Computed values

the reaction CHCHCHCHCCHC* → CCHCHCHCCHC* + H* on Ir(111) | rev-vdW-DF2 (remark: not checked against measurements) | reaction energy with each species adsorbed separately -0.13 eV
hydrogenated amorphous silicon carbonitride (SiCN:H) with 39% H (modelled as Si36N22C28H54), one Ar atom | PBE0-D3(BJ) on r2SCAN+rVV10 geometries (remark: not checked against measurements; the glass is a bond-switching model) | E_sol (most stable site, vs. free gas, < 0 if bound, median of 5 cells) -0.21 eV
Langmuir–Hinshelwood step RhH* + H* → Rh* + H2* on the Al/Rh-terminated (110) face of RhAl | optB88-vdW//rev-vdW-DF2 (remark: the same calculation in rev-vdW-DF2 missed its lab check; only an estimate, as no saddle converged) | activation barrier from reactants adsorbed at infinite separation 1.36 eV
H–Ru pair (neutral atoms, isolated), lowest electronic state found, classical scattering by the repulsive part of the potential, by centre-of-mass energy | scalar-relativistic MP2 (remark: not checked against measurements) | cross section for momentum transfer at an energy of 100 eV 1.04 Å² | cross section for momentum transfer at an energy of 300 eV 0.512 Å² | cross section for momentum transfer at an energy of 1000 eV 0.179 Å² | cross section for momentum transfer at an energy of 3000 eV 0.0566 Å²
water interstitial (H2O or 2 OH) in a-InGaZnO4 (quench rate 270 K ps⁻¹), at a site beside a void where it rests at charge 0 as two hydroxyls, with O bonded to Zn at 2.12 Å, In at 2.20 Å, In at 2.26 Å, and O bonded to Zn at 1.92 Å, In at 2.10 Å, Fermi level at the conduction band minimum, against water vapour | HISS (remark: a learned potential made the glass; not checked against measurements, and a related check on crystals missed; without dispersion; one site in one model) | E_f (q = 0) -2.05 eV
amorphous SiO2 with 4.1 OH per nm², reaction O-H* + Ru(PhEt)(Et-chd) → O-Ru(Et-chd)(PhEt·H)* (Ru(PhEt)(Et-chd) = (1-ethyl-1,4-cyclohexadiene)(ethylbenzene)ruthenium), 1.45 nm² cell | rev-vdW-DF2//r2SCAN+rVV10 (remark: r2SCAN+rVV10 missed its lab check on barriers; a lower path may exist; an approximate top, which may be no true saddle; one patch of a glass that a learned potential made; the adsorbed and transition states count from slightly different forms of the surface; the slab has a lower form) | ΔE‡ (from the adsorbed state) 1.16 eV
pristine Ru(0001), reaction Mo(NtBu)2(NMe2)2 → C12H29MoN4* + H* (by C-H scission; Mo(NtBu)2(NMe2)2 = bis(tert-butylimido)bis(dimethylamido)molybdenum), 1.57 nm² cell | rev-vdW-DF2//r2SCAN+rVV10 (remark: r2SCAN+rVV10 missed its lab check on barriers) | ΔE‡ (from the adsorbed state) 0.40 eV | TS energy relative to separated reactants -2.98 eV
amorphous In-Zn oxide (In:Zn = 1:3), Zn atom (bonded to 4 O; 3.75 Å from the defect) at an O vacancy holding two H (charge +2; as one H on metal and a hydroxyl; the missing O was bonded to 1 In and 3 Zn; nearest metals Zn at 2.0 Å, Zn at 2.3 Å, Zn at 2.4 Å, In at 2.4 Å and Zn at 3.2 Å) | HSE06 on r2SCAN geometries (remark: such values missed their lab check; a learned potential made the glass) | electric quadrupole interaction constant C_Q(⁶⁷Zn) -17.9 MHz
gaseous FNO2, name: nitryl fluoride | binary-encounter-Bethe (BEB) theory on Hartree-Fock orbitals with an ωB97M-V threshold (remark: not checked against measurements) | peak total electron-impact ionisation cross-section 4.66 Å² | peak position of the electron-impact ionization cross section 116 eV
the gas-phase abstraction Ga(C2H5)3 + H → Ga(C2H4)(C2H5)2 + H2 | transition-state theory with Eckart tunneling on PBE0-D3(BJ)//ωB97X-D3(BJ) | log10 k at 100 °C (high-pressure limit, k in cm³ molecule⁻¹ s⁻¹) -11.9 | log10 k at 200 °C (high-pressure limit, k in cm³ molecule⁻¹ s⁻¹) -11.7 | log10 k at 300 °C (high-pressure limit, k in cm³ molecule⁻¹ s⁻¹) -11.5 | log10 k at 400 °C (high-pressure limit, k in cm³ molecule⁻¹ s⁻¹) -11.3
overlayer of CH3C on Si-terminated HfSi(210) (b < c < a setting), 1.07 nm² cell | RPBE//rev-vdW-DF2 (remark: not checked against measurements) | average formation energy per adsorbed species at 0.9 per square nanometre, relative to CH4 and H2 in the gas phase 2.43 eV | average formation energy per adsorbed species at 1.9 per square nanometre, relative to CH4 and H2 in the gas phase 2.39 eV | average formation energy per adsorbed species at 3.7 per square nanometre, relative to CH4 and H2 in the gas phase 2.41 eV | average formation energy per adsorbed species at 5.6 per square nanometre, relative to CH4 and H2 in the gas phase 2.62 eV | average formation energy per adsorbed species at 6.5 per square nanometre, relative to CH4 and H2 in the gas phase 2.69 eV | average formation energy per adsorbed species at 7.5 per square nanometre, relative to CH4 and H2 in the gas phase 2.83 eV
Zr5Ge3 (P63/mcm), r2SCAN structure | LAK | ρ₀λ product along a (constant mean free path approximation) 33.2 ×10⁻¹⁶ Ω m² | product of bulk resistivity and electron mean free path for current along c, with constant mean free path 18.3 ×10⁻¹⁶ Ω m² | ρλ product (constant mean free path, from the direction-averaged conductivity) 26.1 ×10⁻¹⁶ Ω m²
H/Si(100)-(2×1) at one H per dimer atom, Ge2H6 adsorbed, 1.18 nm² cell | transition-state theory on ωB97M-V//r2SCAN+rVV10 (remark: not checked against measurements) | log10[k_des,mol (s⁻¹)] at 150 °C 11.2 | log10[k_des,mol (s⁻¹)] at 250 °C 12.1 | log10[k_des,mol (s⁻¹)] at 350 °C 12.7 | log10[k_des,mol (s⁻¹)] at 450 °C 13.1
beta-silicon nitride, H_i–Mg_Si pair, charge 0, Cs symmetry, local vibrational mode: the 3rd highest of 3 found about its light atoms, mostly of atoms other than the defect's H, in a phonon gap | PBEsol at r2SCAN's lattice (remark: its lab check passed, but had no case like this; may lie within the host's longitudinal optical band) | vibrational frequency in the harmonic approximation 754 1/cm
Al3 Pt2 (P-3m1, No. 164), Pt_i | RPBE + transition-state theory with r2SCAN vibrations (remark: the same calculation in r2SCAN missed its lab check on diffusion in compounds; a lower path may exist) | base-10 logarithm of the c-axis defect diffusivity in cm²/s at 300 °C -25.4
antipolar Pbca ZrO2 co-doped with 12.5% Gd and 6.25% Ce on the cation sublattice and charge-compensated by 3.12% vacancies on the O sublattice, stress-free, one quasi-random Zr26Gd4Ce2O62 cell | HSE06 on r2SCAN+rVV10 geometries (remark: not checked against measurements; the antipolar phase is strongly distorted) | E − E_mono 23.2 meV per formula unit